r2SCAN run on CrB-type ThIr (001) surface (remark: on (001), nearest to Ir and Th) finished: r2SCAN final-state (FS) energy of CH4 split into neighbouring adsorbates = 0.02 eV
r2SCAN run on LaLuAg2Pb2 (10-12) surface (P3m1, no. 156) (remark: on the Ag side of (10−12), nearest to Ag and Lu) finished: r2SCAN final-state (FS) energy of CH4 split into neighbouring adsorbates = -0.16 eV
r2SCAN run on Y2Ni2PbBi (P-4m2), (001) surface (remark: on the Ni side of (001), nearest to Ni) finished: r2SCAN final-state (FS) energy of CH4 split into neighbouring adsorbates = -0.45 eV
r2SCAN run on ThIrSn (11-21) surface (P-62m, no. 189) (remark: on the ThIr side of (11−21), nearest to Ir and Th) finished: r2SCAN final-state (FS) energy of CH4 split into neighbouring adsorbates = 0.06 eV
r2SCAN run on AcNi (010) surface (Cmcm, no. 63) (remark: on (010), nearest to Ac and Ni) finished: r2SCAN final-state (FS) energy of CH4 split into neighbouring adsorbates = -0.32 eV
r2SCAN run on HoCuPb (10-12) surface (P63mc, no. 186) (remark: on the Cu side of (10−12), nearest to Cu) finished: r2SCAN final-state (FS) energy of CH4 split into neighbouring adsorbates = -1.08 eV
r2SCAN run on ThRuGe2 (101) surface (Pnma, no. 62) (remark: on (101), nearest to Ge and Th) finished: r2SCAN final-state (FS) energy of CH4 split into neighbouring adsorbates = 0.39 eV
r2SCAN run on Th3Pd4Cu4 (011) surface (Immm, no. 71) (remark: on (011), nearest to Pd and Th) finished: r2SCAN final-state (FS) energy of CH4 split into neighbouring adsorbates = -0.31 eV
r2SCAN run on EuAgP (0001) surface (P63/mmc, no. 194) finished: r2SCAN final-state (FS) energy of CH4 split into neighbouring adsorbates = 0.58 eV, CH4 adsorption energy ΔE_ads in the molecular state from r2SCAN = -0.17 eV
r2SCAN run on LuRhIn (Pnma), (210) surface finished: r2SCAN final-state (FS) energy of CH4 split into neighbouring adsorbates = 0.01 eV, CH4 adsorption energy ΔE_ads in the molecular state from r2SCAN = -0.22 eV
r2SCAN run on PrCo2Ge2 (001) surface (I4/mmm, no. 139) (remark: on the Pr side of (001), nearest to Pr) finished: r2SCAN final-state (FS) energy of CH4 split into neighbouring adsorbates = 0.28 eV
r2SCAN run on HfTaN2 (10-14) surface (R-3m, no. 166) (remark: on (10−14), nearest to N and Ta) finished: r2SCAN final-state (FS) energy of CH4 split into neighbouring adsorbates = 0.74 eV